amorphous SiO$_{2}$ surface with an OH density of 4.1 nm⁻², reaction [C5H9O2]* + Mo(CO)6 → [C5H9O2]Mo(CO)5* + CO at a full inhibitor layer of pivalic acid (bound by tBuCOOH + OH* → C5H9O2* + H2O; 2.8 per nm²), 1.45 nm² surface unit cell, gas-phase pressure of 10 Pa | transition-state theory on HSE06-D3(BJ)//r2SCAN+rVV10 (remark: not checked against measurements; one patch of a glass that a learned potential made; the slab has a lower form; with estimated vibrations) | Arrhenius activation energy of the reaction from the adsorbed state (250 °C): 1.45 eV | log10 of the rate constant of the reaction from the adsorbed state in s⁻¹ (250 °C): -1.3 | log10 of the reverse rate constant in s⁻¹ (250 °C): 9.0 | log10 of the reaction probability per collision (250 °C): -13.3